DFT results

When monoclinic WMo$_{4}$S$_{10}$ (Cm) is calculated with optB88-vdW (remark: doubtful: it includes the strain energy of another functional's geometry), the energy of formation is -1.11 eV per atom.
We ran hybrid DFT (HSE06) on orthorhombic Ta4TiWMo10 (Cmmm) and found that its energy of formation is -0.15 eV per atom.
We ran DFT (r2SCAN) on Zn2SiGeP3Sb (P1) and found that its energy of formation is -0.22 eV per atom.
When monoclinic W$_{3}$Ta$_{2}$NbPt$_{6}$ (C2/m) is calculated with DFT (r2SCAN), the energy of formation is -0.44 eV per atom.
We ran DFT-PBEsol on monoclinic Ni$_{5}$O$_{8}$ (C2/m) (remark: not the ground state; doubtful) and found that its energy of formation is -0.80 eV per atom.
When trigonal BaPdSbO6 (P312) is calculated with hybrid DFT (HSE06) (remark: doubtful: it includes the strain energy of another functional's geometry), the energy of formation is -1.23 eV per atom.
When LaScCu4 (P6/mmm) is calculated with vdW-DF-cx (remark: doubtful: it includes the strain energy of another functional's geometry), the energy of formation is -0.18 eV per atom.
We ran r2SCAN+D3(BJ)-ATM on monoclinic ZrPtSSe$_{3}$ (Pm) and found that its energy of formation is -0.98 eV per atom.
We ran DFT-PBEsol on orthorhombic TaRh$_{2}$ (Pnma) (remark: doubtful: it relaxed to a cell whose proportions differ from the given one's by over 8%) and found that its energy of formation is -0.58 eV per atom.
When monoclinic ScNi$_{8}$P$_{2}$ (C2/m) is calculated with r2SCAN+rVV10, the energy of formation is -0.52 eV per atom.
We ran r2SCAN+rVV10 on tetragonal Sc$_{4}$Co$_{3}$RuC$_{8}$ (I$\bar{4}$2m) and found that its energy of formation is -0.36 eV per atom.
When orthorhombic Zr$_{4}$AlN$_{2}$ (Cmcm) is calculated with OFR2 (remark: doubtful: it includes the strain energy of another functional's geometry), the energy of formation is -1.31 eV per atom.